LAK ΔSCF on r2SCAN geometries gives a Ga atom (with a share of the trapped electrons; neighbours O at 1.89, 1.93 and 1.96 Å; nearest metal Ga at 2.63 Å; 1.49 Å from the defect) at an O vacancy (charge 0; the missing O was bonded to 3 Ga; nearest metals Ga at 1.5 Å, Ga at 1.5 Å, Ga at 2.4 Å, Ga at 3.0 Å and Ga at 3.0 Å) in indium gallium oxide (amorphous, 1 In per 2 Ga) (remark: not checked against measurements; a learned potential made the glass) a core-electron binding energy shift ΔCEBE of Ga 2p from the Ga mean in the defect-free film of 0.17 eV.